DFT results

Within r2SCAN meta-GGA, HfMn2Ni9 [P4/mmm] is found to have a net magnetization of 0.9 μB per atom.

La$_{2}$CI$_{2}$ [P$\bar{3}$m1, trigonal] (using the Y$_{2}$CI$_{2}$ cell parameters) was studied in HSE12s, where its calculated band-gap energy equals 0.5 eV.

Within DFT-LDA, Mg$_{4}$ZnHgAs$_{4}$ [P3m1, trigonal] (-4.5% [0001] uniaxial strain, lateral dimensions fixed) is found to have a median photon energy hν for optical transitions of 3.067 eV, an E$_{strained}$ − E$_{unstrained}$ of 14.99 meV atom⁻¹ and an axial stress under uniaxial loading (tensile positive) of -5.455 GPa.

Within BEEF-vdW, Cu2CdGeSe4 [Aem2] is found to have a calculated band-gap energy of 0.0 eV. Measurements on Cu2CdGeSe4 (stannite, I-42m) find a band gap of 1.29 eV (300 K, indirect).

Within mTASK, Ba$_{2}$ScBiSn$_{2}$O$_{9}$ [Cmmm, orthorhombic] is found to have a calculated band-gap energy of 3.3 eV.

Within PET-MAD-S 1.6 (machine-learned potential), CaGeBr$_{6}$ [Fm$\bar{3}$m, cubic] is found to have a ΔH$_{f}$ of -1.1 eV per atom.

Hf$_{5}$Ru$_{3}$ [P4/mmm, tetragonal] was studied in HISS, where its B$_{0}$ equals 179 GPa.

Within HSE03, RuIrCo$_{4}$ [C2/m, monoclinic] (remark: doubtful: the cells may be in different spin or electronic states, so their differences needn't come from the stated change) is found to have a net magnetization of 1.9 μB per atom.